First-principles data

Task: estimate the MACE-MPA-0 (machine-learned potential) result for CoNi₃Cu₄ (R3m).
Answer: B_0 165 GPa

Q: What does LDA give for a (11-20)-oriented surface of Mg₂CdHgSe₄ (P3m1) (4.3-Å-thick slab) (remark: doubtful: it includes the strain energy of another functional's geometry)?
A: The γ_surf is 0.44 J/m2.

Task: estimate the PBEsol result for K₂NaSbO₄ (I-4) (remark: doubtful).
Answer: hole conductivity effective mass (directional harmonic mean) 8.460 m0

Task: estimate the HSE06 result for neutral antisite molybdenum on the sulfur sublattice (site 4 of 8) in ZrNb₂MoS₈ (P3m1) (36-atom supercell, referenced to the pure elements) (remark: doubtful: it includes the strain energy of another functional's geometry).
Answer: defect formation energy 3.52 eV

Q: What does HSE06 give for a (10-10)-oriented surface of In₂GaAs₂Sb (P-3m1) (13.6-Å-thick slab)?
A: The computed E_g is 0.00 eV.

Q: What does rVV10 give for substitutional tin on the gallium site (site 2 of 8) in Ga₈Se₅S₃ (P3m1) (1 out of 24) (remark: doubtful)?
A: The total spin moment m_s of the cell is 0.250 μ_B and the largest on-site spin moment is 0.036 μ_B.

Task: estimate the r²SCAN result for a (110)-oriented surface of MnAgAl₂ (P4/mmm) (3.9-Å-thick slab).
Answer: DOS spin polarization near E_F -25.07 % and largest on-site spin moment 3.860 μ_B

Q: What does r²SCAN+rVV10 give for a (110)-oriented surface of ZrCd (P4/nmm) (4.3-Å-thick slab)?
A: The work function Φ is 3.78 eV.

Q: What does LDA give for Hg₄Se₃S (Pm)?
A: The hole conductivity effective mass (directional harmonic mean) is 0.677 m0.

Task: estimate the HSE06 result for a (010)-oriented surface of strontium yttrium tantalate (P2₁/c) (8.8-Å-thick slab).
Answer: γ_surf 1.17 J/m2

Q: What does HSE06 give for a sheet of InCrS₃?
A: The computed largest E_g near the Fermi energy is 2.229 eV, the computed electronic gap between occupied and empty levels is 2.229 eV and the largest on-site spin moment is 3.021 μ_B.

Q: What does PBEsol give for MgZrTiO₅ (C2/m)?
A: The B_0 is 158 GPa.